Simulation summary

fluorite-type PtIn₂; r2SCAN with spin–orbit coupling (remark: not checked against measurements); electron-phonon coupling constant λ: 0.341; transport EPC constant λtr: 0.316; logarithmic mean phonon energy, ω_log: 10.4 meV
delta′-Al₃Li; r2SCAN meta-GGA (remark: not checked against measurements); electron-phonon coupling constant λ: 0.376; transport EPC constant λtr: 0.341; logarithmic mean phonon energy, ω_log: 27.0 meV
tetragonal CaNiN (No. 131); r2SCAN meta-GGA (remark: not checked against measurements); electron-phonon coupling constant λ: 0.0693; λtr along the a axis: 0.0720; transport electron-phonon coupling strength λtr for current along c: 0.0882; logarithmic mean phonon energy, ω_log: 31.8 meV
L12 ScRh₃; r2SCAN meta-GGA (remark: not checked against measurements); electron-phonon coupling constant λ: 0.447; transport EPC constant λtr: 0.497; logarithmic mean phonon energy, ω_log: 17.5 meV
half-Heusler MgPdSb; DFT (PBEsol) (remark: not checked against measurements); electron-phonon coupling constant λ: 0.333; transport EPC constant λtr: 0.332; logarithmic mean phonon energy, ω_log: 13.1 meV
orthorhombic YPd (No. 63); r2SCAN meta-GGA (remark: not checked against measurements); electron-phonon coupling constant λ: 0.290; λtr along the a axis: 0.296; b-axis transport EPC constant: 0.302; transport electron-phonon coupling strength λtr for current along c: 0.300; logarithmic mean phonon energy, ω_log: 11.0 meV
tetragonal YNi₂Si₂ (No. 139); RPBE (remark: not checked against measurements); electron-phonon coupling constant λ: 0.406; λtr along the a axis: 0.453; transport electron-phonon coupling strength λtr for current along c: 0.453; logarithmic mean phonon energy, ω_log: 20.5 meV
AuCu3-type YIn₃ (No. 221); r2SCAN meta-GGA (remark: not checked against measurements); electron-phonon coupling constant λ: 0.531; transport EPC constant λtr: 0.530; logarithmic mean phonon energy, ω_log: 11.2 meV
hexagonal LuNi₄B (No. 191); r2SCAN with spin–orbit coupling (remark: not checked against measurements); electron-phonon coupling constant λ: 0.240; λtr along the a axis: 0.226; transport electron-phonon coupling strength λtr for current along c: 0.243; logarithmic mean phonon energy, ω_log: 18.1 meV
4H hexagonal Ag; r2SCAN meta-GGA (remark: not checked against measurements); electron-phonon coupling constant λ: 0.149; λtr along the a axis: 0.140; transport electron-phonon coupling strength λtr for current along c: 0.137; logarithmic mean phonon energy, ω_log: 11.9 meV; vs lab value: Ag (Fm-3m): electron–phonon coupling constant 0.11 (tunnelling)
anti-rutile Ti₂N; RPBE (remark: not checked against measurements); electron-phonon coupling constant λ: 0.336; λtr along the a axis: 0.362; transport electron-phonon coupling strength λtr for current along c: 0.343; logarithmic mean phonon energy, ω_log: 31.7 meV
hexagonal ReB₂; RPBE (remark: not checked against measurements); electron-phonon coupling constant λ: 0.223; λtr along the a axis: 0.274; transport electron-phonon coupling strength λtr for current along c: 0.251; logarithmic mean phonon energy, ω_log: 33.8 meV